Calculated properties

formula, symmetry, system, theory, remark, result
SrAu2GeSe4, I222, -, "a photodiode's simulation (drift-diffusion, with HSE06's gap and carriers and r2SCAN+rVV10's spectrum)", -, bandwidth (BW) as a photodiode 1.98 GHz; product of 3 dB bandwidth and QE 0.25 GHz; photocurrent density at saturation 488.3 A/cm²; QE at 850 nm 13 %
Sb2AsS2, "C2/m, #12", -, "a photodiode's simulation (drift-diffusion, with HSE06's gap and AMSET on r2SCAN's bands)", -, bandwidth (BW) as a photodiode 5.06 GHz; product of 3 dB bandwidth and QE 5.06 GHz; photocurrent density at saturation 4521.9 A/cm²; QE at 405 nm 100 %
PtYBr, "P-3m1, #164", "wavelength: 530, thickness: 600, diameter: 10, bias: 0.5, gap: HSE06, bands: semilocal", "a photodiode's simulation (drift-diffusion, with HSE06's gap and AMSET on r2SCAN's bands)", -, bandwidth (BW) as a photodiode 1.97 GHz; QE at 530 nm 100 %; product of 3 dB bandwidth and QE 1.97 GHz; photocurrent density at saturation 180.0 A/cm²
Au2SbS2, "C2/m, #12", -, "a photodiode's simulation (drift-diffusion, with HSE06's gap and carriers and r2SCAN's spectrum)", "for evenly absorbed light, since the calculation absorbs none", bandwidth (BW) as a photodiode 2.34 GHz; photocurrent density at saturation 338.1 A/cm²
HgMg2Te3, "Cc, #9", -, "a photodiode's simulation (drift-diffusion, with HSE06's gap and AMSET on r2SCAN's bands)", -, bandwidth (BW) as a photodiode 6.22 GHz; product of 3 dB bandwidth and QE 6.22 GHz; photocurrent density at saturation 369.0 A/cm²; QE at 355 nm 100 %
Sc4C3, "I-43d, #220", -, "a photodiode's simulation (drift-diffusion, with HSE06's gap and AMSET on r2SCAN's bands)", -, bandwidth (BW) as a photodiode 13.16 GHz; product of 3 dB bandwidth and QE 13.16 GHz; photocurrent density at saturation 2960.7 A/cm²; QE at 670 nm 100 %
Na2GeS3, "P-1, #2", -, "a photodiode's simulation (drift-diffusion, with HSE06's gap and AMSET on r2SCAN's bands)", "for evenly absorbed light, since the calculation absorbs none", bandwidth (BW) as a photodiode 0.11 GHz; photocurrent density at saturation 31.1 A/cm²
Ba4BiAsO, I4mm, -, "a photodiode's simulation (drift-diffusion, with HSE06's gap and carriers and r2SCAN+rVV10's spectrum)", -, bandwidth (BW) as a photodiode 4.02 GHz; product of 3 dB bandwidth and QE 4.02 GHz; photocurrent density at saturation 605.7 A/cm²; QE at 850 nm 100 %
ordered CdTe0.25S0.75, "P-43m, #215", "wavelength: 670, thickness: 2500, diameter: 30, bias: 5, gap: HSE06, bands: semilocal", "a photodiode's simulation (drift-diffusion, with HSE06's gap and AMSET on r2SCAN's bands)", -, bandwidth (BW) as a photodiode 10.31 GHz; QE at 670 nm 100 %; product of 3 dB bandwidth and QE 10.31 GHz; photocurrent density at saturation 746.3 A/cm²
Ge4SiS6, Cc, -, "a photodiode's simulation (drift-diffusion, with HSE06's gap and AMSET on r2SCAN's bands)", -, bandwidth (BW) as a photodiode 5.35 GHz; product of 3 dB bandwidth and QE 5.35 GHz; photocurrent density at saturation 939.2 A/cm²
Ga2GeTe, "I-42d, #122", -, "a photodiode's simulation (drift-diffusion, with HSE06's gap and carriers and r2SCAN's spectrum)", -, bandwidth (BW) as a photodiode 80.07 GHz; product of 3 dB bandwidth and QE 64.97 GHz; photocurrent density at saturation 30645.3 A/cm²; QE at 940 nm 81 %
wurtzite-derived Mg2PN3, -, -, "a photodiode's simulation (drift-diffusion, with HSE06's gap and AMSET on r2SCAN's bands)", -, bandwidth (BW) as a photodiode 6.50 GHz; product of 3 dB bandwidth and QE 1.12 GHz; photocurrent density at saturation 1707.5 A/cm²; QE at 213 nm 17 %
Cd2Ge3O8, "C2/m, #12", -, "a photodiode's simulation (drift-diffusion, with HSE06's gap and AMSET on r2SCAN's bands)", "for evenly absorbed light, since the calculation absorbs none", bandwidth (BW) as a photodiode 0.94 GHz; photocurrent density at saturation 203.4 A/cm²
MgNa2SiO4, "Pc, #7", -, "a photodiode's simulation (drift-diffusion, with HSE06's gap and AMSET on r2SCAN's bands)", "for evenly absorbed light, since the calculation absorbs none", bandwidth (BW) as a photodiode 0.65 GHz; photocurrent density at saturation 189.7 A/cm²
Sr2P2S6, P21/c, -, "a photodiode's simulation (drift-diffusion, with HSE06's gap and AMSET on r2SCAN's bands)", -, bandwidth (BW) as a photodiode 1.33 GHz; product of 3 dB bandwidth and QE 1.33 GHz; photocurrent density at saturation 127.7 A/cm²; QE at 213 nm 100 %
Sc2MoO6, P321, "wavelength: 248, thickness: 2000, diameter: 50, bias: 3, gap: HSE06, bands: semilocal", "a photodiode's simulation (drift-diffusion, with HSE06's gap and AMSET on r2SCAN's bands)", -, bandwidth (BW) as a photodiode 0.63 GHz; QE at 248 nm 100 %; product of 3 dB bandwidth and QE 0.63 GHz; photocurrent density at saturation 139.1 A/cm²
CuLaBaSe3, "Pnma, #62", -, "a photodiode's simulation (drift-diffusion, with HSE06's gap and AMSET on r2SCAN's bands)", -, bandwidth (BW) as a photodiode 0.94 GHz; product of 3 dB bandwidth and QE 0.94 GHz; photocurrent density at saturation 57.3 A/cm²; QE at 355 nm 100 %
PdNa2C2, "P-3m1, #164", -, "a photodiode's simulation (drift-diffusion, with HSE06's gap and AMSET on r2SCAN's bands)", -, bandwidth (BW) as a photodiode 4.47 GHz; product of 3 dB bandwidth and QE 4.47 GHz; photocurrent density at saturation 180.71 A/cm²; QE at 193 nm 100 %
pyrite-type germania, -, "wavelength: 248, thickness: 2000, diameter: 50, bias: 3, gap: HSE06, bands: semilocal, permittivity: 4.8", "a photodiode's simulation (drift-diffusion from r2SCAN+rVV10 and HSE06, with an input set by hand)", with an input set by hand, bandwidth (BW) as a photodiode 19.38 GHz; QE at 248 nm 100 %; product of 3 dB bandwidth and QE 19.38 GHz; photocurrent density at saturation 601.6 A/cm²
Sb2TeSe2, R-3m, "wavelength: 780, thickness: 2500, diameter: 30, bias: 5, gap: HSE06, bands: semilocal, permittivity: 80", "a photodiode's simulation (drift-diffusion from r2SCAN+rVV10 and HSE06, with an input set by hand)", with an input set by hand, bandwidth (BW) as a photodiode 6.52 GHz; QE at 780 nm 100 %; product of 3 dB bandwidth and QE 6.52 GHz; photocurrent density at saturation 1957.8 A/cm²